DFT results

ordered Ba$_{0.5}$Ca$_{0.5}$SnO$_{3}$ (P4/mmm, no. 123) by r²SCAN -> enthalpy of formation -2.4 eV atom⁻¹